Computed values

With r2SCAN with HSE06 band edges, we obtain for S vacancy in AgCuCdSiS4 (I-4) (in the growth that favours it most) a formation energy in the +2 charge state with the Fermi level at the valence band maximum of 1.02 eV, a formation energy in the +1 charge state with the Fermi level at the valence band maximum of 1.76 eV, a formation energy in the 0 charge state with the Fermi level at the valence band maximum of 1.81 eV, a formation energy in the -1 charge state with the Fermi level at the valence band maximum of 3.74 eV and a formation energy in the -2 charge state with the Fermi level at the valence band maximum of 5.97 eV.
Calculations on antisite copper on the tantalum sublattice (CuTa) in CuRb<sub>2</sub>Se<sub>4</sub>Ta (Fddd, orthorhombic) with r2SCAN+rVV10 with HSE06 band edges yield a no. of unpaired e⁻ (charge +1) of 1 and a no. of unpaired e⁻ (charge -2) of 2.
With DFT-r2SCAN, we obtain for the (001) face of BiLa<sub>6</sub>Sn (P4/mmm, tetragonal) (LaBi-terminated, with 2 La beneath) an electron work function of 2.63 eV.
Calculations on a randomly substituted solid solution of BaSrIn<sub>2</sub>O<sub>5</sub> (Ima2, orthorhombic) with DFT-HSE06 yield a computed band-gap energy of 2.27 eV.
Calculations on the (011) surface of Ir3Si5 (P21/c) (ending in Si over half a plane of Si, half a plane of Ir4Si2, Ir, half a plane of Si, Si, Si and IrSi, from the bulk band edges) with DFT-HSE06 yield an ionization energy of 5.23 eV.
Calculations on a gadolinium-for-zinc substitution (GdZn) in defect chalcopyrite zinc gallium sulfide with DFT-HSE06 (remark: 4f levels left out) yield a transition level ε(-1/+1) measured from the VBM of 3.19 eV and a transition level ε(-1/+1) measured down from the CBM of 0.35 eV.
Calculations on a chlorine-for-oxygen substitution (ClO) in InO (indium(II) oxide) (I4/mmm, tetragonal) (in the growth that favours it most) with r2SCAN with HSE06 band edges yield a defect formation enthalpy with the Fermi energy at midgap of 1.09 eV.
With DFT-r2SCAN, we obtain for the (111) face of L12 AlZr<sub>3</sub> (AlZr3-terminated, with AlZr3 beneath) a surface energy γ of 1.81 J m⁻².